With RPBE//r2SCAN+rVV10, we obtain for the reaction Sn (second layer) + Ge (top layer) → Sn (top layer) + Ge (second layer) (direct exchange between the top two layers; the two bonded atoms swap places directly, with no adatom or vacancy to help) on clean Ge(001)-2×1 (2.56 nm² cell) (remark: not checked against measurements; a bare dimer is flat rather than buckled in some state) a Δ_rE of -0.23 eV and a best-site reaction energy to the product, among the sites sampled of -0.30 eV.